Computed values

rev-vdW-DF2 gives a single-atom Ge adsorbate on free-standing puckered GeS monolayer (remark: not checked against measurements) a binding energy of the free neutral atom to the sheet (positive if bound) of 2.34 eV.

optB88-vdW//rev-vdW-DF2 predicts that Me-amd adsorbed on Si-terminated CoSi2(111) (Me-amd: N,N'-dimethylacetamidinate) (remark: the same calculation in rev-vdW-DF2 missed its lab check) has an energy of formation from CH4(g), NH3(g) and H2(g) of 2.93 eV.

HSE06 on r2SCAN+rVV10 geometries gives the wurtzite polymorph of ZnO ((0001) thin film, in-plane biaxial strain +1%, homogeneous ferroelectric switching along the path through the planar h-BN-like configuration) a computed Eg (at the transition state) of 2.9 eV.

ωB97M-V//ωB97X-D3(BJ) gives the gas-phase dissociation Co(O)H2⁺ (rearranged) → CoH2⁺ (rearranged) + O (remark: not checked against measurements; unsure, as CCSD(T) disagrees; the double hybrid and the other functionals disagree) a fragmentation energy at 0 K of 5.96 eV.

RPBE-D3//r2SCAN+rVV10 gives AlEt3 adsorbed on bare Cu2O(111) (coverage 0.81 per nm², reacted: split into AlC4H10 (on Cu and O) and C2H5O (with O from the surface, unbound), 1 Al-C bond opened) (remark: not checked against measurements; counts from the monomer, though the vapour can be largely dimers; the surface is metastable, as it has a lower form; other products may be lower) a reactive adsorption energy relative to the gas-phase molecule (negative = exothermic) of -4.50 eV.

LAK + Boltzmann transport with a constant mean free path gives orthorhombic LuNiSn4 (space group No. 65) (structure optimized with r2SCAN, axes chosen so that b > c > a) (remark: the same calculation in r2SCAN missed its lab check; so anisotropic that a polycrystal's value can lie far from the mean) an effective carrier density derived from the magnitude of the averaged Hall coefficient at 295 K of 1.65 ×10²² cm⁻³ and a carrier Hall mobility normalised to a mean free path of 1 nm at 295 K of 1.89 cm²/Vs.

r2SCAN meta-GGA gives cubic MgO (space group No. 225) ([100] tensile deformation with full transverse and shear relaxation) an E_strain at tensile strain ε = 1% of 0.8 meV per atom, an E_strain at tensile strain ε = 2.5% of 4.4 meV per atom, an E_strain at tensile strain ε = 5% of 16.0 meV per atom, an E_strain at tensile strain ε = 7.5% of 32.4 meV per atom and an E_strain at tensile strain ε = 10% of 52.1 meV per atom.

scalar-relativistic r2SCAN gives the isolated neutral Cl–Rh diatomic system (lowest state found, φ defined by V(r) = (Z_1Z_2e²/4πε_0r)φ(r)) (remark: not checked against measurements) a screening function of the repulsive pair potential at 0.6 Å of 0.0432, a screening function of the repulsive pair potential at 0.7 Å of 0.0305, a screening function of the repulsive pair potential at 0.8 Å of 0.0210, a screening function of the repulsive pair potential at 0.9 Å of 0.0141, a screening function of the repulsive pair potential at 1 Å of 0.00943 and a screening function of the repulsive pair potential at 1.1 Å of 0.00635.

ωB97M-V//ωB97X-D3(BJ) gives the gas-phase dissociation MeCpH → C5H5 (SMILES [C]1=CC=CC1) + CH3 (parent molecule: 1-methylcyclopentadiene) (remark: not checked against measurements) a bond dissociation energy D_0 of 4.63 eV.

DFT (PBEsol) gives the alpha-PbO2-type polymorph of TiO2 with 4 scandium and 4 antimony co-substituted for titanium in every 8 formula units (energetically preferred among sampled configurations, mechanically free) (remark: the same calculation in r2SCAN+rVV10 missed its lab check; these methods wrongly put other TiO2 phases below rutile; the α-PbO2-type cell's phonons weren't tested) a relative phase energy E − E(rutile) of -9.8 meV per formula unit.

B3LYP-D4/C-PCM gives the intermediate in the aqueous cleavage of the Si-H bond of SiF3-H by OH⁻ (3 further explicit waters, etchant at 1 mol/L, associative path; at this point: adduct) a Si–H distance to the leaving group of 1.479 angstrom, a Si–O distance to the incoming group of 1.670 angstrom and a ∠(new ligand–central atom–leaving group) of 125 deg.

RPBE on r2SCAN geometries gives vacancy-assisted silicon migration in cubic RuAl (space group No. 221) (substituting for Al, as a complex with a vacant Al site) (remark: the same calculation in r2SCAN missed its lab check; a structure wasn't relaxed in its final electronic state; an upper bound; the vacancy wasn't relaxed in its final electronic state) a Q at fixed vacancy concentration of 2.83 eV.